First-principles data

formula & system & functional & remark & adiabatic ionization potential with rearrangement of the cation [eV] \\
\hline
gaseous MoHF4 & name: tetrafluorohydridomolybdenum & CCSD(T)//ωB97X-D3(BJ) & not checked against measurements; lacks the spin-orbit correction & 9.36 \\